DFT results

compound & space group & functional & result \\
\hline
orthorhombic Mg$_{3}$Pd$_{7}$P$_{2}$ & Cmmm & r²SCAN & imaginary part of the interband dielectric function at 0.5 eV 76; imaginary part of the interband dielectric function at 0.75 eV 59; imaginary part of the interband dielectric function at 1 eV 47; imaginary part of the interband dielectric function at 1.25 eV 32; imaginary part of the interband dielectric function at 1.5 eV 28; imaginary part of the interband dielectric function at 2 eV 18 \\
monoclinic LaIrPdSn$_{2}$ & P2$_{1}$/m & r²SCAN & imaginary part of the interband dielectric function at 0.5 eV 52; imaginary part of the interband dielectric function at 0.75 eV 57; imaginary part of the interband dielectric function at 1 eV 43; imaginary part of the interband dielectric function at 1.25 eV 24; imaginary part of the interband dielectric function at 1.5 eV 15; imaginary part of the interband dielectric function at 2 eV 10 \\
orthorhombic ordered Hf$_{1.5}$Zr$_{1.5}$Sn & Pmmm & r²SCAN & imaginary part of the interband dielectric function at 3 eV 15; imaginary part of the interband dielectric function at 5 eV 9.8 \\
orthorhombic YMg$_{6}$Ag$_{6}$ & Immm & r²SCAN & imaginary part of the interband dielectric function at 0.5 eV 153; imaginary part of the interband dielectric function at 0.75 eV 74; imaginary part of the interband dielectric function at 1 eV 34; imaginary part of the interband dielectric function at 1.25 eV 18; imaginary part of the interband dielectric function at 1.5 eV 12; imaginary part of the interband dielectric function at 2 eV 6.9 \\
cubic MoCr$_{3}$ & Fm-3m & r²SCAN & imaginary part of the interband dielectric function at 0.5 eV 37; imaginary part of the interband dielectric function at 0.75 eV 16; imaginary part of the interband dielectric function at 1 eV 11; imaginary part of the interband dielectric function at 1.25 eV 14; imaginary part of the interband dielectric function at 1.5 eV 21; imaginary part of the interband dielectric function at 2 eV 36 \\
tetragonal Sc$_{2}$Rh$_{5}$GeB$_{2}$ & P4/mbm & r²SCAN & imaginary part of the interband dielectric function at 3 eV 14; imaginary part of the interband dielectric function at 5 eV 13 \\
monoclinic La$_{2}$IrSi & P2$_{1}$/m & r²SCAN & imaginary part of the interband dielectric function at 3 eV 14; imaginary part of the interband dielectric function at 5 eV 8.6 \\
orthorhombic Sc$_{2}$SbSe & Pmmn & r²SCAN & imaginary part of the interband dielectric function at 3 eV 8.3; imaginary part of the interband dielectric function at 5 eV 8.8 \\